Calculated properties

## MoTa3Si2 (space group Fmm2, no. 42), (110)-oriented surface, 8.7-Å-thick slab
rev-vdW-DF2 results
density of electronic states g(E) within roughly 0.2 eV on either side of the Fermi level: 0.719 states/eV per atom

## Ta2Sc4BC3 (space group P1, no. 1)
PET-OMat-S (machine-learned potential) results
bulk modulus K: 120 GPa

## NaGeBiTe3 (space group P3m1), (11-20) surface, 10.8 Å film
r2SCAN results
electron affinity χ: 3.92 eV

## WTi3Ge4Si4 (space group P2, no. 3), substitutional Ta impurity at the Ti site (next to 6 Ge, 4 Si, 2 Ti and 2 W), 1 out of 6
HSE06 results
density of electronic states g(E) within roughly 0.4 eV on either side of the Fermi level: 0.311 states/eV per atom

## Ta3TeI7 (space group P6_3mc, no. 186), substitutional Se impurity at the I site (site 2 of 3), 1 out of 28
MS0 results
remark: doubtful: it includes the strain energy of another functional's geometry
substitutional energy: -0.16 eV

## AuBa2O2I (space group R-3m, no. 166), (11-20)-oriented surface, 8.7-Å-thick slab
rev-vdW-DF2 results
VBM depth below vacuum: 4.00 eV

## TiSi4C5 (space group Cm), P substituting for C (site 3 of 5), 4% P
r2SCAN results
a-axis length: 10.49 Å
b-axis length: 3.139 Å
lattice constant c: 7.769 Å
average distance from the dopant site to its 4 nearest neighbors: 2.188 Å
volumetric strain based on volume per atom: 2.219 %

## Al8ZrB18 (space group C2/c, no. 15), intermediate pair
HSE06 results
remark: doubtful: it includes the strain energy of another functional's geometry
pair binding energy (negative = bound): 0.236 eV

## CrRb2CsF6 (space group Fm-3m, no. 225)
HSE06 results
calculated density: 3.795 g/cm³
average distance from each atom to its closest neighbor: 2.283 Å
a-axis length: 9.369 Å
average distance from Rb to its 6 nearest neighbors: 3.340 Å
average distance from Cs to its 6 nearest neighbors: 2.773 Å

## Bi3Sb3S4Te5 (space group P1, no. 1)
rVV10 results
mean atomic volume: 31.1 A^3/atom

## CdZn3Se2Te2 (space group R3m), neutral Se vacancy (next to 4 Zn), 32-atom cell
r2SCAN-L results
calculated max. energy gap near E_F: 1.020 eV
calculated highest occupied to lowest unoccupied eigenvalue gap: 1.020 eV

## AlSCl (space group P21/m), neutral H interstitial, 48-atom cell, from the pure elements
r2SCAN+D3(BJ) results
formation energy E_f: 2.17 eV

## ZrTi2CrN4 (space group R3m, no. 160), (11-20)-oriented surface, 7.6-Å-thick slab
HSE06 results
remark: doubtful: it includes the strain energy of another functional's geometry
γ_surf: 2.73 J/m2

## Pt3Zr2Si4 (space group Cmce, no. 64), (110)-oriented surface, 7.6-Å-thick slab
LDA results
remark: doubtful: it includes the strain energy of another functional's geometry
γ_surf: 1.86 J/m2

## monazite-type LaAsO4 (space group P2_1/c, no. 14), neutral As vacancy defect, cell size N_atoms = 24
HSE06 results
calculated max. energy gap near E_F: 3.229 eV
calculated highest occupied to lowest unoccupied eigenvalue gap: 3.229 eV
net μ_spin per cell: 1 μ_B
largest atomic spin magnetic moment: 0.321 μ_B

## SnPbMgS3 (space group P3m1, no. 156), (11-20)-oriented surface, 7.9-Å-thick slab
SCAN+rVV10 results
electron affinity χ: 3.33 eV

## Cs2ZnPo2 (space group C2/c), K substituting for Cs, 1 in 12
r2SCAN results
a-axis length: 10.87 Å
b-axis length: 15.56 Å
lattice constant c: 7.374 Å
average distance from the dopant site to its 8 nearest neighbors: 3.824 Å
volumetric strain based on volume per atom: -1.202 %

## Mg4La3 (space group I4/mmm)
MACE-MPA-0 (machine-learned potential) results
G_VRH: 15.79 GPa
Young's modulus (Voigt–Reuss–Hill average): 40.20 GPa
second-order elastic constant C11: 44.57 GPa
second-order elastic constant C12: 17.94 GPa
second-order elastic constant C13: 25.96 GPa
second-order elastic constant C33: 36.84 GPa

## AuCrTe2 (space group R-3m), (10-10) surface, 5.7 Å film
HSE06 results
calculated band gap: 0.00 eV

## double perovskite UMgBa2O6, substitutional F impurity at the O site, 1 out of 18
vdW-DF2 results
net μ_spin per cell: 1 μ_B
largest atomic spin magnetic moment: 0.703 μ_B

## A15 PtNb3 (space group Pm-3n, no. 223), substitutional Pb impurity at the Nb site, 1 out of 24
LDA results
density of electronic states g(E) within roughly 0.4 eV on either side of the Fermi level: 0.996 states/eV per atom

## Pt5Ag6 (space group C2/m), (100) surface, 9.1 Å film
PBEsol results
γ_surf: 1.82 J/m2

## Ga5In2P3Sb4 (space group Cm, no. 8)
HSE06 results
calculated highest occupied to lowest unoccupied eigenvalue gap: 0.185 eV

## Al5N3As2 (space group C2, no. 5)
r2SCAN results
electron effective mass m*: 0.30 m_e